Calculations on the recoil ejection of HfF5 from the surface of reconstructed clean monoclinic HfO₂(001) in which each replaced O then gave way to 2 F, at 8.5 per nm² (single trajectory, E_recoil = 9.425 eV, HfF₅ with its bridging ligands kicked collectively along the outward normal, 1 Hf–O + 1 Hf–F + 5 F–Hf bonds to the surface, Hf depth 1.57 Å below the top atom, cell area 1.06 nm², 0 K, leaving fragment = kicked atoms + ligands still attached − any lost) with r²SCAN molecular dynamics (remark: may be off, as the trajectory didn't conserve energy well) yield a peak restoring force F_max on the ejecting fragment of 5.72 eV/Å and a fragment rise at F_max of 0.49 Å.
With r²SCAN molecular dynamics, we obtain for the recoil ejection of SiF2 from the surface of α-quartz SiO2(0001) with 9.7 geminal silanols per nm², then modified (OH replaced by F: 6.3 per nm²) (kick along the outward normal to the group SiF2 as a whole, which has 2 Si-O bonds to the surface and whose Si lies 1.28 Å below the highest atom, 1.44 nm² cell at 0 K, one trajectory after a recoil of 17.77 eV, the departing fragment being the kicked atoms with any ligands that hung on them, less any that have broken away) (remark: may be off, as the trajectory didn't conserve energy well) a peak restoring force F_max on the ejecting fragment of 9.43 eV/Å and a fragment rise at F_max of 1.28 Å.
Calculations on the recoil ejection of InBr from the surface of amorphous InGaZnO₄ with 2 Br substituted for each O at 3.4 per nm², from the bare surface (centre-of-mass kick of 8.879 eV on InBr along the outward normal, anchored by 3 In-O and 2 In-Br bonds, In 1.86 Å under the highest atom, 1.16 nm² cell, 0 K, one trajectory, fragment defined as the kicked atoms plus attached ligands, excluding any that came off) with r²SCAN molecular dynamics (remark: a learned potential made the glass) yield a peak restoring force F_max on the ejecting fragment of 3.40 eV/Å and a fragment rise at F_max of 1.05 Å.